Computed values

Compound; Space group; System; Theory; Result
K2PdAs2; Cmcm; -; r2SCAN+rVV10; "principal component of the electric field gradient at the arsenic nucleus 13.67 10²¹ V/m²; field-gradient asymmetry (V_xx − V_yy)/V_zz at the As nucleus 0.02; nuclear quadrupole resonance frequency of arsenic-75 51.39 MHz; nuclear quadrupole coupling constant (NQCC) of ⁷⁵As 102.77 MHz"
cubic RhAsSe; No. 198; -; r2SCAN+rVV10; "principal component of the electric field gradient at the arsenic nucleus 23.73 10²¹ V/m²; field-gradient asymmetry (V_xx − V_yy)/V_zz at the As nucleus 0.00; nuclear quadrupole resonance frequency of arsenic-75 89.22 MHz; nuclear quadrupole coupling constant (NQCC) of ⁷⁵As 178.44 MHz"
trigonal As2O3Te2Cl8; No. 147; -; r2SCAN+rVV10; "principal component of the electric field gradient at the arsenic nucleus -29.52 10²¹ V/m²; field-gradient asymmetry (V_xx − V_yy)/V_zz at the As nucleus 0.00; nuclear quadrupole resonance frequency of arsenic-75 111.0 MHz; nuclear quadrupole coupling constant (NQCC) of ⁷⁵As 222.0 MHz"
monoclinic AcAsS; No. 11; element: As; r2SCAN+D4 with spin-orbit coupling; "principal component of the electric field gradient at the arsenic nucleus -32.27 10²¹ V/m²; field-gradient asymmetry (V_xx − V_yy)/V_zz at the As nucleus 0.35; nuclear quadrupole coupling constant (NQCC) of ⁷⁵As 242.6 MHz; nuclear quadrupole resonance frequency of arsenic-75 123.8 MHz"
RhAsS; Pmn21; -; r2SCAN+rVV10; "principal component of the electric field gradient at the arsenic nucleus 24.28 10²¹ V/m²; field-gradient asymmetry (V_xx − V_yy)/V_zz at the As nucleus 0.10; nuclear quadrupole resonance frequency of arsenic-75 91.46 MHz; nuclear quadrupole coupling constant (NQCC) of ⁷⁵As 182.61 MHz"
tetragonal KAlAs2; No. 136; -; r2SCAN+rVV10; "principal component of the electric field gradient at the arsenic nucleus 27.61 10²¹ V/m²; field-gradient asymmetry (V_xx − V_yy)/V_zz at the As nucleus 0.19; nuclear quadrupole resonance frequency of arsenic-75 104.47 MHz; nuclear quadrupole coupling constant (NQCC) of ⁷⁵As 207.64 MHz"
trigonal MgAl2As2Te2; No. 164; -; r2SCAN+rVV10; "principal component of the electric field gradient at the arsenic nucleus 20.42 10²¹ V/m²; field-gradient asymmetry (V_xx − V_yy)/V_zz at the As nucleus 0.00; nuclear quadrupole resonance frequency of arsenic-75 76.78 MHz; nuclear quadrupole coupling constant (NQCC) of ⁷⁵As 153.55 MHz"